DFT results

pristine (111) facet of Cu, ordered monolayer of the alcohol C8H18O (R-OH → RO* + ½ H2, R = octyl), 4.55 × 10¹⁴ molecules/cm², 1 per cell by BEEF-vdW on rev-vdW-DF2 geometries (remark: not checked against measurements) → SAM formation energy per molecule vs the unfunctionalized surface and gas-phase precursor (negative if exothermic) -0.36 eV, φ (uncoated substrate) 4.98 eV
clean anatase TiO2(101) surface, ordered monolayer of the alcohol C12H26O (R-OH → RO* + H*, R = dodecyl, H* on a surface anion), 2.58 × 10¹⁴ molecules/cm², 1 per cell by rev-vdW-DF2 (remark: not checked against measurements; protons moved, so the layer isn't quite the equation's product) → SAM formation energy per molecule vs the unfunctionalized surface and gas-phase precursor (negative if exothermic) -1.88 eV, energy change per unit area on reaction of the gas with the uncoated surface (negative if energy is released) -4.9 eV/nm²
bare monoclinic HfO2(001), ordered monolayer of the carboxylic acid C5H10O2 (R-COOH → RCOO* + H*, R = butyl, H* on a surface anion), 2.53 molecules per nm², 2 per cell by rev-vdW-DF2 (remark: not checked against measurements; includes a rearrangement of the surface) → SAM formation energy per molecule vs the unfunctionalized surface and gas-phase precursor (negative if exothermic) -2.89 eV, energy change per unit area on reaction of the gas with the uncoated surface (negative if energy is released) -7.3 eV/nm²
adsorbate-free Cu2O(111), ordered monolayer of the thiol C4H10S (R-SH → RS* + H*, R = butyl, H* on a surface anion), 4.84 × 10¹⁴ molecules/cm², 3 per cell by r²SCAN+rVV10 on rev-vdW-DF2 geometries (remark: not checked against measurements; a non-stoichiometric surface may be more stable; the molecules pull a cation off the surface, and may etch it) → SAM formation energy per molecule vs the unfunctionalized surface and gas-phase precursor (negative if exothermic) -2.07 eV
pristine (110) facet of Mo, ordered monolayer of the phosphonic acid C6H7O3P (R-PO(OH)2 → RPO3H* + ½ H2, R = phenyl), 4.77 × 10¹⁴ molecules/cm², 2 per cell by BEEF-vdW on rev-vdW-DF2 geometries (remark: not checked against measurements) → SAM formation energy per molecule vs the unfunctionalized surface and gas-phase precursor (negative if exothermic) -2.55 eV, φ (uncoated substrate) 4.79 eV
bare α-Al2O3(0001), ordered monolayer of the carboxylic acid C13H10O2 (R-COOH → RCOO* + H*, R = biphenyl-4-yl, H* on a surface anion), 5.11 molecules per nm², 2 per cell by BEEF-vdW on rev-vdW-DF2 geometries (remark: not checked against measurements) → SAM formation energy per molecule vs the unfunctionalized surface and gas-phase precursor (negative if exothermic) -2.26 eV
bare W(110), ordered monolayer of the amine C8H19N (R-NH2 → RNH2*, R = octyl), 4.72 molecules per nm², 1 per cell by r²SCAN+rVV10 on rev-vdW-DF2 geometries (remark: not checked against measurements) → SAM formation energy per molecule vs the unfunctionalized surface and gas-phase precursor (negative if exothermic) -1.76 eV, φ (uncoated substrate) 5.02 eV
clean (001) surface of monoclinic WO3, ordered monolayer of the alcohol C18H38O (R-OH → RO* + H*, R = octadecyl, H* on a surface anion), 1.84 × 10¹⁴ molecules/cm², 1 per cell by BEEF-vdW on rev-vdW-DF2 geometries (remark: not checked against measurements; protons moved, so the layer isn't quite the equation's product) → SAM formation energy per molecule vs the unfunctionalized surface and gas-phase precursor (negative if exothermic) -1.90 eV
pristine (0001) facet of Co, ordered monolayer of the phosphonic acid C8H19O3P (R-PO(OH)2 → RPO3* + H2, R = octyl), 4.76 × 10¹⁴ molecules/cm², 1 per cell by rev-vdW-DF2 (remark: not checked against measurements) → SAM formation energy per molecule vs the unfunctionalized surface and gas-phase precursor (negative if exothermic) -2.01 eV, energy change per unit area on reaction of the gas with the uncoated surface (negative if energy is released) -9.6 eV/nm², φ (uncoated substrate) 5.22 eV
pristine (111) facet of Au, ordered monolayer of the carboxylic acid C19H38O2 (R-COOH → RCOO* + ½ H2, R = octadecyl), 5.49 × 10¹⁴ molecules/cm², 2 per cell by optB88-vdW on rev-vdW-DF2 geometries (remark: not checked against measurements; without the herringbone reconstruction) → SAM formation energy per molecule vs the unfunctionalized surface and gas-phase precursor (negative if exothermic) -1.97 eV
bare Ru(0001), ordered monolayer of the thiol C11H25NS (R-SH → RS* + ½ H2, R = 11-aminoundecyl), 5.29 molecules per nm², 1 per cell by BEEF-vdW on rev-vdW-DF2 geometries (remark: not checked against measurements) → SAM formation energy per molecule vs the unfunctionalized surface and gas-phase precursor (negative if exothermic) -2.63 eV, φ (uncoated substrate) 5.23 eV
H/Si(111) (1 ML, on-top sites), ordered monolayer of the alkyne C12H5F17 (Si-H* + R-C≡CH → Si-CH=CHR*, R = 1H,1H,2H,2H-perfluorodecyl), 3.13 × 10¹⁴ molecules/cm², 2 per cell by rev-vdW-DF2 (remark: not checked against measurements) → SAM formation energy per molecule vs the unfunctionalized surface and gas-phase precursor (negative if exothermic) -2.73 eV, energy change per unit area on reaction of the gas with the uncoated surface (negative if energy is released) -8.5 eV/nm²
adsorbate-free TiN(100), ordered monolayer of the phosphonic acid C12H27O3P (R-PO(OH)2 → RPO3H* + ½ H2, R = dodecyl), 3.74 × 10¹⁴ molecules/cm², 1 per cell by r²SCAN+rVV10 on rev-vdW-DF2 geometries (remark: not checked against measurements) → SAM formation energy per molecule vs the unfunctionalized surface and gas-phase precursor (negative if exothermic) -4.32 eV, φ (uncoated substrate) 2.80 eV
α-quartz SiO2(0001) surface with a geminal silanol density of 9.7 nm⁻², ordered monolayer of the aminosilane C6H17NSi (O-H* + R-SiMe2(NMe2) → O-SiMe2R* + HNMe2, R = ethyl), 3.25 × 10¹⁴ molecules/cm², 2 per cell by BEEF-vdW on rev-vdW-DF2 geometries (remark: not checked against measurements) → SAM formation energy per molecule vs the unfunctionalized surface and gas-phase precursor (negative if exothermic) -0.16 eV